Computed values

Formula & Case & Method & Remark & Result \\
\hline
thermal ALD of TaSi$_2$ on Si-terminated TaSi$_2$(10$\bar{1}$2) using Ta((CH$_3$)$_3$CN)(N(CH$_3$)$_2$)3 followed by SiH$_3$CH$_3$ & doses: 10 Pa for 2 s then 100 Pa for 10 s, with 5 s purges & a mean-field microkinetic model on rev-vdW-DF2 (worse than guessing on published processes) & this model missed its lab check; growth from the precursor alone may be false; the model has no sink for the precursor's carbon, so any that stays limits growth; saturation is unsure, as dense layers rebuild the surface; no growth of TaSi2, with solid TaC favoured; that may be false, as this functional puts deposition too far uphill & net number of Si atoms deposited per unit area per cycle at 100 °C 0.00 atoms/nm²; net number of Ta atoms deposited per unit area per cycle at 100 °C 0.00 atoms/nm² \\
thermal ALD of TiSi2 on Si-terminated C54-TiSi2(111) from Ti(N(CH3)2)3Cp, then SiH3Cl & doses: 10 Pa for 2 s then 100 Pa for 10 s, with 5 s purges & a mean-field microkinetic model on rev-vdW-DF2 (worse than guessing on published processes) & this model missed its lab check; the model has no sink for the precursor's carbon, so any that stays limits growth; saturation is unsure, as dense layers rebuild the surface; no growth of TiSi2, with solid SiC favoured; that may be false, as this functional puts deposition too far uphill & net number of Si atoms deposited per unit area per cycle at 400 °C 0.00 atoms/nm²; net number of Ti atoms deposited per unit area per cycle at 400 °C 0.00 atoms/nm² \\
thermal AB-cycle ALD of WSi$_2$ (A = W(CH$_3$)$_6$, B = Si$_2$H$_6$) on Si-terminated tetragonal WSi$_2$(112) & doses: 10 Pa for 2 s then 100 Pa for 10 s, with 5 s purges & a mean-field microkinetic model on RPBE//rev-vdW-DF2 (worse than guessing on published processes) & this model missed its lab check; growth from the precursor alone may be false; the model has no sink for the precursor's carbon, so any that stays limits growth; saturation is unsure, as dense layers rebuild the surface; no growth of WSi2; that may be false, as this functional puts deposition too far uphill & net number of Si atoms deposited per unit area per cycle at 100 °C 0.00 atoms/nm²; net number of W atoms deposited per unit area per cycle at 100 °C 0.00 atoms/nm²; net number of Si atoms deposited per unit area per cycle at 200 °C 0.00 atoms/nm²; net number of W atoms deposited per unit area per cycle at 200 °C 0.00 atoms/nm²; net number of Si atoms deposited per unit area per cycle at 300 °C 0.00 atoms/nm²; net number of W atoms deposited per unit area per cycle at 300 °C 0.00 atoms/nm² \\